monoclinic ZrO2 [P21/c], Cl on O's site next to Y on Zr's site, charge +4, at a 3-fold site of O, C1 symmetry, atom: the defect's Cl, with 4 O, 3 Zr and 1 Y as neighbours by r2SCAN meta-GGA (remark: the structure may be metastable in r2SCAN; may depend on the cell's size and k-points) -> ω<sub>E</sub> (stiffest axis, all other atoms clamped) 465 cm⁻¹, single-atom vibrational frequency along the axis of intermediate stiffness with all other atoms frozen 356 cm⁻¹, lowest vibrational wavenumber from the single-atom partial Hessian (all other atoms frozen) 333 cm⁻¹
ZrO<sub>2</sub>:Sn (Pca2₁, Sn on 12.5% of cation sites), zero stress, single Zr<sub>28</sub>Sn<sub>4</sub>O<sub>64</sub> SQS, homogeneous polarization switching via the tetragonal phase by HSE06 on r²SCAN+rVV10 geometries (remark: not checked against measurements) -> energy barrier for polarization reversal 38.4 meV per formula unit
AlIr [Pm-3m], O<sub>i</sub> by LAK + defect scattering theory (remark: not checked against measurements; spin-orbit coupling would change it) -> residual resistivity per atomic percent in the dilute limit 42.8 μΩ cm per at.%
Cr at the symmetric [1-210] tilt grain boundary with (10-12) boundary plane in hcp Ru, 0.69 nm² per solute atom by r2SCAN meta-GGA (remark: not checked against measurements) -> free surface segregation energy E<sub>seg</sub> (bulk Ru substitutional reference, as-cleaved solute site, exothermic negative) -0.31 eV
isolated Cl⁰–Zr⁰ atom pair, for the lowest state found, signed by the polarity of the zirconium end by scalar-relativistic r²SCAN -> permanent dipole moment (PDM) at R = 0.25 Å 0.53 D, permanent dipole moment (PDM) at R = 0.3 Å 1.21 D, permanent dipole moment (PDM) at R = 0.35 Å -1.00 D, permanent dipole moment (PDM) at R = 0.4 Å -0.86 D, permanent dipole moment (PDM) at R = 0.45 Å -1.38 D, permanent dipole moment (PDM) at R = 0.5 Å -1.22 D
a Si dangling bond (backed by three O) near the interface of SiO2 on Si(001) (model 4), 3.3 Å into the amorphous SiO2 from interface 1 by r2SCAN meta-GGA (remark: one site in one model; its depth differs with its charge; the same calculation in HSE06 missed its lab check) -> +1/0 CTL with respect to the VBM of Si 0.47 eV
O-deficient Ge-doped monoclinic Hf<sub>0.5</sub>Zr<sub>0.5</sub>O<sub>2</sub> (P21/c), 3.12% of cations replaced by Ge and 1.56% of O sites vacant without charge compensation, relaxed lattice parameters and positions (zero stress), one Zr<sub>16</sub>Hf<sub>15</sub>GeO<sub>63</sub> SQS, no configurational averaging by r²SCAN+rVV10 -> monoclinic angle β 99.0 °, cell volume normalised by the number of cation sites 34.71 Å3
H2O adsorbed on α-cristobalite SiO2(101) with 4.9 Si-H per nm², coverage 0.61 per nm², intact by r²SCAN+rVV10 -> slab deformation energy 0.04 eV, E<sub>def</sub>(adsorbate) 0.00 eV, ΔE<sub>int</sub> of the deformed adsorbate and slab -0.32 eV, nonlocal correlation contribution to the adsorption energy (dispersion) -0.09 eV, change in vibrational zero-point energy (ZPE) due to adsorption 0.06 eV, highest harmonic vibrational frequency of the adsorbate 3875 cm⁻¹
the aqueous cleavage of the Si-N bond of Si(NH2)3-NHSi(NH2)3 (a cluster model of silicon nitride) by HF, 3 further explicit waters, etchant at 1 mol/L, associative path by ωB97M-V/SMD//B3LYP-D4 (remark: this method missed its lab check; in ωB97M-V/SMD it lies below a neighboring minimum, so is no barrier from that side) -> ΔG(separated reactants → TS2) at 25 °C (H transfer) -8.8 kJ mol⁻¹
Ge_S defect in a free-standing 1T-HfS<sub>2</sub> monolayer by r²SCAN+rVV10 (remark: a lower bound, as the guest's own compounds aren't counted; not checked against measurements) -> ΔE<sub>f</sub>, neutral charge state, Hf-rich, Ge supplied by diamond-cubic Ge 2.16 eV, ΔE<sub>f</sub>, neutral charge state, S-rich, Ge supplied by diamond-cubic Ge 4.77 eV
glassy InGaZnO<sub>4</sub>, O atom (bonded to 1 In and 2 Zn; 3.48 Å from the defect) at an O vacancy (charge 0; the missing O was bonded to 2 In and 2 Zn; nearest metals In at 1.7 Å, Zn at 1.8 Å, In at 2.4 Å, Ga at 3.0 Å and Zn at 3.5 Å) by r2SCAN meta-GGA (remark: not checked against measurements; a learned potential made the glass; includes a lasting rearrangement of the glass; with the core hole its sign may differ) -> initial-state contribution to the O 1s binding energy shift from the average over O atoms in the defect-free film -0.80 eV, O 1s BE shift (initial state only, same atom, defective minus pristine) -0.10 eV
CpH adsorbed on Si-terminated TaSi2(10-12) by r²SCAN+rVV10//rev-vdW-DF2 (remark: the same calculation in rev-vdW-DF2 missed its lab check) -> ΔE<sub>ads</sub> (negative for stable adsorption) -1.52 eV, formation energy ΔE<sub>f</sub> with respect to gaseous CH<sub>4</sub> and H<sub>2</sub> 5.25 eV